formula, case, method, remark, energy relative to the wurtzite phase [meV per formula unit]
"layered hexagonal GaN co-doped with 4.17 cat% Li and 4.17 cat% Nb, held flat", "stress-free, Ga44Li2Nb2N48 SQS supercell, one configuration", HSE06 on r2SCAN+rVV10 geometries, not checked against measurements, 383.9
"layered hexagonal phase of Zn0.67Mg0.33O with titanium on 4.17% of the cation sites and a compensating cation-vacancy concentration of 4.17% of those sites, constrained to stay flat", "stress-free, Zn28Mg16Ti2O48 SQS supercell, one configuration", r2SCAN+rVV10, not checked against measurements, 1.4
"layered hexagonal AlN co-doped with 8.33 cat% Be and 8.33 cat% Sn, held flat", "stress-free, Al40Be4Sn4N48 SQS supercell, one configuration", r2SCAN+rVV10, not checked against measurements, 254.0
GaN in the NaCl (B1) structure containing 16.7% lithium and 16.7% niobium on the metal sites, "stress-free, Ga32Li8Nb8N48 SQS supercell, one configuration", DFT-LDA, the same calculation in r2SCAN+rVV10 missed its lab check, 252.5
rock salt AlN with Be on 4.17% of the cation sites and Sn on 4.17% of the cation sites, "stress-free, one quasi-random Al44Be2Sn2N48 cell", DFT-LDA, the same calculation in r2SCAN+rVV10 missed its lab check, 254.2
zinc-blende Al0.75Sc0.25N co-doped with 8.33% Si on the cation sublattice and 8.33% C on the anion sublattice, "stress-free, Al32Sc12Si4C4N44 SQS supercell, one configuration", DFT (PBEsol), not checked against measurements, 96.6
GaN in the NaCl (B1) structure containing 16.7% beryllium and 16.7% hafnium on the metal sites, "stress-free, Ga32Be8Hf8N48 SQS supercell, one configuration", HSE06 on r2SCAN+rVV10 geometries, the same calculation in r2SCAN+rVV10 missed its lab check, 586.1
zinc blende AlN with Li on 16.7% of the cation sites and P on 16.7% of the cation sites, "stress-free, one quasi-random Al32Li8P8N48 cell", DFT (r2SCAN), not checked against measurements, -46.3
"layered hexagonal AlN co-doped with 4.17 cat% Ca and 4.17 cat% Ge, held flat", "stress-free, Al44Ca2Ge2N48 SQS supercell, one configuration", r2SCAN+rVV10, not checked against measurements, 242.2
zinc blende ZnO with S on 4.17% of the anion sites, "stress-free, Zn48O46S2 cell", DFT (PBEsol), not checked against measurements, 13.5
"layered hexagonal Al0.75Sc0.25N co-doped with 2.08 cat% Ca and 2.08 cat% Si, held flat", "stress-free, Al34Sc12SiCaN48 SQS supercell, one configuration", r2SCAN+rVV10, not checked against measurements, 124.9
zinc blende Al0.75Sc0.25N co-doped with 2.08% Zn and 2.08% Zr on the cation sites, "stress-free, Al34Sc12ZrZnN48 SQS supercell, one configuration", DFT (PBEsol), not checked against measurements, 99.1
AlN in the NaCl (B1) structure containing 8.33% lithium and 8.33% phosphorus on the metal sites, "stress-free, Al40Li4P4N48 SQS supercell, one configuration", DFT (PBEsol), the same calculation in r2SCAN+rVV10 missed its lab check, 127.6
zinc blende AlN co-doped with 12.5% Ga and 12.5% Y on the cation sites, "stress-free, Al36Ga6Y6N48 SQS supercell, one configuration", HSE06 on r2SCAN+rVV10 geometries, not checked against measurements, 51.7
GaN in the NaCl (B1) structure containing 12.5% magnesium and 4.17% tungsten on the metal sites, "stress-free, Ga40Mg6W2N48 SQS supercell, one configuration", DFT (r2SCAN), the same calculation in r2SCAN+rVV10 missed its lab check, 675.1
"scandium-doped rocksalt Zn0.67Mg0.33O, dopant site fraction 4.17%, compensating cation-vacancy site fraction 2.08%", "stress-free, Zn29Mg16Sc2O48 SQS supercell, one configuration", DFT (r2SCAN), the same calculation in r2SCAN+rVV10 missed its lab check, 18.4
"layered hexagonal GaN co-doped with 25 cat% Mg and 8.33 cat% Mo, held flat", "stress-free, Ga32Mg12Mo4N48 SQS supercell, one configuration", DFT-LDA, "not checked against measurements; an electronic state is unsure; a structure has almost no gap, so the k-mesh may be too coarse", 238.1
zinc blende GaN co-doped with 8.33% Be and 8.33% Hf on the cation sites, "stress-free, Ga40Be4Hf4N48 SQS supercell, one configuration", r2SCAN+rVV10, not checked against measurements, 7.0
zinc blende AlN with Zn on 12.5% of the cation sites and Sn on 12.5% of the cation sites, "stress-free, one quasi-random Al36Zn6Sn6N48 cell", HSE06 on r2SCAN+rVV10 geometries, not checked against measurements, 5.0
"layered hexagonal GaN co-doped with 16.7 cat% Sr and 16.7 cat% Sn, held flat", "stress-free, Ga32Sr8Sn8N48 SQS supercell, one configuration", HSE06 on r2SCAN+rVV10 geometries, not checked against measurements, 374.4
planar-constrained hexagonal h-AlN with 4.17% of the cations replaced by Nd, "stress-free, Al46Nd2N48 SQS supercell, one configuration", r2SCAN+rVV10, not checked against measurements, 253.0
zinc blende AlN with Li on 8.33% of the cation sites and Ti on 16.7% of the cation sites, "stress-free, one quasi-random Al36Ti8Li4N48 cell", DFT (r2SCAN), not checked against measurements, 103.5
zinc blende GaN with Mg on 12.5% of the cation sites and Sn on 12.5% of the cation sites, "stress-free, one quasi-random Ga36Mg6Sn6N48 cell", DFT (PBEsol), not checked against measurements, -3.0
"layered hexagonal ZnO co-doped with 8.33 cat% Li and 8.33 cat% B, held flat", "stress-free, Zn40Li4B4O48 SQS supercell, one configuration", r2SCAN+rVV10, not checked against measurements, 157.7
"layered hexagonal GaN co-doped with 12.5 cat% Zn and 4.17 cat% W, held flat", "stress-free, Ga40Zn6W2N48 SQS supercell, one configuration", DFT (PBEsol), not checked against measurements, 348.4
"layered hexagonal phase of ZnO with cerium on 4.17% of the cation sites and a compensating cation-vacancy concentration of 4.17% of those sites, constrained to stay flat", "stress-free, Zn44Ce2O48 SQS supercell, one configuration", DFT (PBEsol), not checked against measurements, 124.9
"layered hexagonal phase of Zn0.67Mg0.33O with aluminum on 12.5% of the cation sites and a compensating cation-vacancy concentration of 6.25% of those sites, constrained to stay flat", "stress-free, Zn23Mg16Al6O48 SQS supercell, one configuration", HSE06 on r2SCAN+rVV10 geometries, not checked against measurements, 21.0
zinc blende Al0.67Sc0.33N with Ca on 4.17% of the cation sites and Ti on 4.17% of the cation sites, "stress-free, one quasi-random Al28Sc16Ti2Ca2N48 cell", DFT-LDA, not checked against measurements, 122.1
zinc blende ZnO with La on 12.5% of the cation sites and compensating vacancies on 6.25% of the cation sites, "stress-free, one quasi-random Zn39La6O48 cell", DFT (PBEsol), not checked against measurements, 20.3
"layered hexagonal GaN co-doped with 4.17 cat% Be and 4.17 cat% Si, held flat", "stress-free, Ga44Be2Si2N48 SQS supercell, one configuration", DFT-LDA, not checked against measurements, 477.6
rock salt AlN with Ga on 4.17% of the cation sites and Y on 4.17% of the cation sites, "stress-free, one quasi-random Al44Ga2Y2N48 cell", r2SCAN+rVV10, this method missed its lab check, 355.4
zinc blende AlN co-doped with 12.5% Li and 12.5% Ta on the cation sites, "stress-free, Al36Li6Ta6N48 SQS supercell, one configuration", r2SCAN+rVV10, not checked against measurements, -10.1